Computed values

AgAu4Pd4 (I4/mmm), (100) face, film 4.2 angstroms in thickness; r²SCAN; γ_surf: 1.49 J m⁻²
IrRu2Si3 (P4/mmm), (110) face, film 6.3 angstroms in thickness; HSEsol (remark: doubtful: it includes the strain energy of another functional's geometry); γ_surf: 1.45 J m⁻²
ZrRb2Br6 (Fm-3m), (111) face, film 6.1 angstroms in thickness; PBEsol; γ_surf: 0.06 J m⁻²
Pd2YSi (P6_3/mmc), (11-20) face, film 10.6 angstroms in thickness; r2SCAN+D3(BJ)-ATM; γ_surf: 1.66 J m⁻²
AuRa2O3 (Immm), (001) face, film 13.4 angstroms in thickness; r2SCAN+SOC; γ_surf: 0.51 J m⁻²
Zn5Co6Hf (Cmmm), (010) face, film 12.2 angstroms in thickness; HSE06 (remark: doubtful: it includes the strain energy of another functional's geometry); γ_surf: 1.93 J m⁻²
Ni3Co (P-6m2), (11-20) face, film 6.1 angstroms in thickness; r²SCAN (remark: doubtful: it includes the strain energy of another functional's geometry); γ_surf: 2.49 J m⁻²
CsCu2Cl2I (P21/m), (100) surface, 7.1 Å film; PET-OMAD-S+D3(BJ) (machine-learned potential); γ_surf: 0.30 J m⁻²
Al4Ni3Ru (P4/mmm), (110) face, film 4.2 angstroms in thickness; PBEsol; γ_surf: 2.05 J m⁻²
Si2CGe (Fmm2), (110) face, film 13.0 angstroms in thickness; BEEF-vdW (remark: doubtful: it includes the strain energy of another functional's geometry); γ_surf: 1.12 J m⁻²
Zn2PdTa (P4/mmm), (110) face, film 6.1 angstroms in thickness; HSE12 (remark: doubtful: it includes the strain energy of another functional's geometry); γ_surf: 1.90 J m⁻²
Ni3Ti3Ge2Si (P-62m), (10-10) face, film 5.3 angstroms in thickness; HSE12s (remark: doubtful: it includes the strain energy of another functional's geometry); γ_surf: 2.52 J m⁻²